Calculated properties

When Ga15PbSb15Sn (Cm) is calculated with r2SCAN+rVV10, the magnetic moment per atom is 0.00 μB/atom.
When GaF3 (R-3c) is measured, the cohesive energy is 4.35 eV per atom (heats of formation). When GaF3 (rhombohedral, R-3c) is measured, the density is 4.47 g/cm³. When rhombohedral gallium trifluoride (no spin) is calculated with r2SCAN meta-GGA, the density is 4.56 g/cm^3 and the cohesive energy is 4.23 eV per atom.
We ran r2SCAN meta-GGA on the (0001) Ni2Sn4Te surface (R-3m) (no spin) and found that its electron work function is 4.42 eV.
When Zn2SiO4 (willemite, R-3) is measured, the band gap is 5.4 eV. We ran r2SCAN meta-GGA on zinc silicate phase II and found that its calculated bandgap is 3.40 eV.
When BiGeHfScSe6 (Pmn2_1) is calculated with r2SCAN+D4, the volume per atom is 26.5 A^3/atom.
When neodymium iodate (P2_1/c) is calculated with r2SCAN meta-GGA (remark: 4f moments left out), the magnetic moment per atom is 0.00 μB/atom.
We ran r2SCAN meta-GGA on Ga3In8MgN8Ni26Pd2 (Pm) and found that its ΔEf is -0.16 eV per atom.
When sodium cuprate(III) (C2/m) is calculated with r2SCAN+U+rVV10, the shear modulus is 41 GPa and the elastic modulus is 104 GPa.
When RhRu5Ta4 (C2/m) is calculated with r2SCAN meta-GGA, the density is 14.42 g/cm^3, the E_hull (compound itself excluded from the hull) is 5 meV per atom, the cohesive energy is 7.31 eV per atom and the DOS at EF is 0.44 per eV per atom.
When BeCo3Ge3Ni2 (P6_3/mcm) is calculated with r2SCAN meta-GGA, the shear modulus is 54 GPa and the elastic modulus is 148 GPa.
We ran r2SCAN meta-GGA on Al24OsRe23Si24 (Amm2) and found that its ΔEf is -0.50 eV per atom.
We ran r2SCAN meta-GGA on IrLiNiSi (F-43m) and found that its density is 10.56 g/cm^3, its E_hull (compound itself excluded from the hull) is -9 meV per atom, its cohesive energy is 5.11 eV per atom and its DOS at EF is 0.37 per eV per atom.
We ran r2SCAN+rVV10 on CsGa3Th3Te3 (P-31m) and found that its density is 7.09 g/cm^3, its E_hull (compound itself excluded from the hull) is 14 meV per atom, its cohesive energy is 4.76 eV per atom and its DOS at EF is 0.21 per eV per atom.
We ran r2SCAN+D4 on HgAs2O6 (P-31m) and found that its density is 7.23 g/cm^3 and its E_hull (compound itself excluded from the hull) is -68 meV per atom.
When Ge4Ho3Ir4Si6Sr2 (P4/mbm) is calculated with r2SCAN meta-GGA (remark: 4f moments left out), the magnetic moment per atom is 0.00 μB/atom.
When BiNi2Te (P-6m2) is calculated with r2SCAN meta-GGA, the K0 is 105 GPa.
We ran r2SCAN+rVV10 on Al3SbP2 (P-4m2) and found that its volume per atom is 23.0 A^3/atom.
When Ti5HgB8 (P-6m2) is calculated with r2SCAN meta-GGA, the area-averaged γ of the equilibrium crystal shape (ECS) is 2.54 J/m^2, the percentage of total facet area from the dominant form in the equilibrium morphology is 41 %, the flatness of the crystal's equilibrium form is 1.75, the elongation of the equilibrium crystal habit is 1, the sphericity (Wulff construction) is 0.88 and the formation energy E_f of 5 nm NPs is -0.752 eV per atom.
We ran r2SCAN+rVV10 on HfTi3O8 (P2/c) and found that its volume per atom is 10.4 A^3/atom.
When Se4TaTi (P2/m) is calculated with rev-vdW-DF2, the magnetic moment per atom is 0.00 μB/atom.
We ran r2SCAN+rVV10 on NdCuBi2 (P4/nmm) and found that its volume per atom is 25.4 A^3/atom.
When B10F2Li5V4 (R-3m) is calculated with r2SCAN meta-GGA, the density is 3.26 g/cm^3, the E_hull (compound itself excluded from the hull) is 27 meV per atom, the cohesive energy is 5.37 eV per atom and the DOS at EF is 0.26 per eV per atom.
We ran r2SCAN+U on GeMg7NaO32V15 (P1) and found that its largest atomic magnetic moment is 1.51 μ_B, its Js is 0.04 T and its energy change from FM to the most stable non-FM ordering is -18 meV per magnetic atom.
When Fe7InMgS32Sc15 (R3m) is calculated with r2SCAN meta-GGA, the density is 3.18 g/cm^3 and the cohesive energy is 5.10 eV per atom.